Calculated properties

crystal & symmetry & system & method & result \\
\hline
cubic Ir$_4$N & #221 & at the lattice parameters of Co$_4$N & mBEEF & theoretical VBM–CBM gap 0.00 eV \\
ZnIn2GeN4 & I-42m & - & DFT (PBEsol) & volume per atom 13.3 A^3/atom \\